[DFT (r2SCAN)] trigonal Fe2Co3Si in P-3m1, trigonal: bulk elastic modulus = 213 GPa